First-principles data

Within DFT-r2SCAN, largely disordered Zn3Mo on amorphous Al2O3 with 4.5 O/nm² between them (remark: a learned potential made the glass; this method failed its lab check) is found to have an effective work function (EWF) of 4.526 eV. a Ni(110) (Fm-3m)/InAs(110) (F-43m) stack was studied in r2SCAN+rVV10 (remark: this method failed a lab check: work of separation), where its work of separation equals 2.72 J/m². Within r2SCAN+rVV10, Al3Sc(111) on ZrSi(210) (FeB structure) is found to have a work of separation of 2.51 J/m², a min(W_sep, 2γ_metal) of 2.51 J/m², a contact angle of 47 ° and an interfacial distance of 2.02 Å. Within r2SCAN+rVV10, F-43m GaAs(110) on R3m BaTiO3(11-20) is found to have a work of separation of 1.15 J/m², a smallest cross-interface atomic separation of 1.97 Å and an interface dipole of 1.70 eV. a Tb(10-11) (P63/mmc)/MgB4(100) (Pnma) stack was studied in r2SCAN+rVV10 (remark: this method failed a lab check: work of separation), where its work of separation equals 2.73 J/m². Within r2SCAN+rVV10, ZnSnAs2(100) (I-42d) on a ZnSe(100) (F-43m) substrate, fit 2 (remark: not checked against measurements) is found to have a VBO (ZnSnAs2 − ZnSe) of 1.20 eV and a CBO (ZnSnAs2 − ZnSe) of -0.30 eV. an YOF(0001) (R-3m)/HfN(100) (Fm-3m) stack was studied in r2SCAN+rVV10 (remark: an idealized interface; this method failed its lab check), where its relaxed-ion inverse interface capacitance equals -0.4 m²/F and its EOT increase with ions allowed to relax equals -0.1 Å. a Pb3Nb gate on amorphous ZrO2 was studied in r2SCAN with HSE06 band edges (remark: a learned potential made the glass; doubtful), where its p-SBH equals 3.739 eV. a crystalline TaTiN2 gate on amorphous ZrO2, with 7 interfacial O atoms per nm² was studied in r2SCAN with HSE06 band edges (remark: a learned potential made the glass; doubtful), where its p-SBH equals 3.094 eV. Within DFT-r2SCAN, a film of Ca5Si3 on Ge(100) is found to have an interfacial energy γ of -0.13 J/m². Fm-3m ScSb(100) on Fm-3m MnS(100) was studied in r2SCAN+rVV10 (remark: this method failed a lab check: work of separation), where its work of separation equals 0.48 J/m². Within DFT-HSE06, Al in place of Ge at the interface of TiGe2(010) on Ge(001) (1.24×10¹⁴ per cm²) (remark: an idealized interface; the same calculation in r2SCAN failed its lab check) is found to have an electron SBH of 0.70 eV and a valence-band Schottky barrier of 0.05 eV. Within r2SCAN+rVV10 with HSE06 band edges, ScNiSb(110) (F-43m) on an Y2Ti2O7(110) (Fd-3m) substrate is found to have a VBO (ScNiSb − Y2Ti2O7) of 4.16 eV and a CBO (ScNiSb − Y2Ti2O7) of 0.02 eV. Within DFT-HSE06, AgInS2(110) (I-42d) on an AlGaAs2(112) (P-4m2) [zincblende (110)] substrate, fit 2 (remark: not checked against measurements) is found to have a VBO (AgInS2 − AlGaAs2) of -0.72 eV and a CBO (AgInS2 − AlGaAs2) of -1.03 eV. Within r2SCAN+rVV10, P6222 NbGe2(10-11) on P63mc AlN(11-20) (remark: this method failed a lab check: work of separation) is found to have a work of separation of 1.81 J/m². Within HSE06+SOC, Ge/Al0.6875Ga0.3125As on Ge(110) is found to have a VBO (Ge − Al0.6875Ga0.3125As) of 1.043 eV, a calculated E_g(Ge) of 0.716 eV and a calculated E_g(Al0.6875Ga0.3125As) of 1.948 eV. Within DFT-r2SCAN, the amorphous In0.9Hf0.1O1.55–4H-SiC interface (remark: a learned potential made the glass) is found to have an insulator density of 6.867 g/cm^3 and an insulator's high-frequency relative permittivity ε_∞ of 4.337. a SrTl(110) (Pm-3m)/BeTe(110) (F-43m) stack was studied in r2SCAN+rVV10, where its smallest cross-interface atomic separation equals 3.19 Å and its interface dipole equals -1.00 eV. I41/amd Mo2N(001) on Fddd Ag2SeO4(001) was studied in r2SCAN+rVV10, where its smallest cross-interface atomic separation equals 1.76 Å and its interface dipole equals -1.94 eV. P63/mmc AlTi4N3(0001) on P63/mmc Hf(10-10) was studied in r2SCAN+rVV10, where its work of separation equals 4.09 J/m², its smallest cross-interface atomic separation equals 2.68 Å and its contact potential difference V_CPD equals 0.89 eV. Within r2SCAN+rVV10 with HSE06 band edges, CaMoO4(001) (I41/a) on a Sr3GeO(010) (Pnma) substrate is found to have a VBO (CaMoO4 − Sr3GeO) of -4.60 eV and a CBO (CaMoO4 − Sr3GeO) of -0.43 eV. Within DFT-HSE06, F interstitial at the PtSi/Si0.5Ge0.5 interface with PtSi(110) ∥ Si0.5Ge0.5(111) (1.25·10¹⁴ at./cm²) (remark: another sort of site lies lower; the Fermi level reaches a band edge; a lone dopant may differ; an idealized interface; the same calculation in r2SCAN failed its lab check) is found to have a change in the conduction-band Schottky barrier with dopant segregation (doped − undoped) of -0.01 eV. Within r2SCAN+rVV10, a SiO2(10-10) (P3221)/Rh(111) (Fm-3m) stack (remark: an idealized interface; this method failed its lab check) is found to have a frozen-ion inverse interfacial capacitance of -3.3 m²/F and an additional equivalent oxide thickness (EOT) with clamped ions of -1.2 Å. Within r2SCAN+rVV10 with HSE06 band edges, InP(110) (F-43m) on a ZnTe(110) (F-43m) substrate is found to have a VBO (InP − ZnTe) of -0.38 eV. a SrGa2Te4(010) (Cccm)/InGaO3(10-10) (P63/mmc) stack was studied in r2SCAN+rVV10, where its work of separation equals 0.57 J/m², its smallest cross-interface atomic separation equals 2.51 Å and its interface dipole equals -0.42 eV. Within r2SCAN+rVV10 with HSE06 band edges, a film of Ba(110) on In2O3(01−12) (corundum type) is found to have an n-SBH of -0.70 eV. the amorphous La0.5Ta0.5O1.71N0.19–InAs interface was studied in dielectric-dependent PBE0 (remark: a learned potential made the glass; this method failed its lab check), where its calculated dielectric film band gap (E_g) equals 4.931 eV. a VP(10-10) (P63/mmc)/RbNdSe2(0001) (R-3m) stack was studied in r2SCAN+rVV10 (remark: this method failed a lab check: work of separation), where its work of separation equals 0.30 J/m². Within dielectric-dependent PBE0, the amorphous Al0.7Zr0.3ON0.43–GaN interface (remark: a learned potential made the glass) is found to have a calculated dielectric film band gap (E_g) of 4.998 eV. Within r2SCAN+rVV10 with HSE06 band edges, CuGaS2(101) (I-42d) with a WP2(010) (Cmc21) overlayer (remark: this method failed a lab check: a barrier's change between two metals on one substrate) is found to have an n-SBH of 1.07 eV and a p-SBH of 1.11 eV. Within r2SCAN+rVV10, a Bi2Te3(0001) (R-3m)/K2MgH4(001) (I4/mmm) stack is found to have a work of separation of 0.21 J/m², a smallest cross-interface atomic separation of 3.52 Å and an interface dipole of 1.17 eV. Within a dielectric-dependent hybrid+SOC, β-Al0.75Ga1.25O3/β-Al1.25Ga0.75O3 on β-Al1.5Ga0.5O3(−201) is found to have a CBO (β-Al1.25Ga0.75O3 − β-Al0.75Ga1.25O3) of 0.491 eV, a calculated E_g(β-Al0.75Ga1.25O3) of 6.102 eV and a calculated E_g(β-Al1.25Ga0.75O3) of 6.748 eV.